[PBE] CrTiTaO6 (space group P42nm): net spin moment = 0.00 μ_B/atom